α-cristobalite SiO2(101) surface with 4.9 single silanol groups per nm², C atom (in C10H16, which has no bond to the surface; bonded to H and 3 C) of reacted Sr(C5Me5)2 (split into C10H15Sr (on O) and C10H16 (with H from the slab, with no bond to the surface)), adsorbed at an areal density of 0.61/nm²
functional: r2SCAN ΔSCF on r2SCAN+rVV10 geometries
remark: its lab check passed, but had no case like this; other products may be lower
BE(C 1s) relative to E_vac of the surface prior to adsorption (single-line experimental calibration): 290.04 eV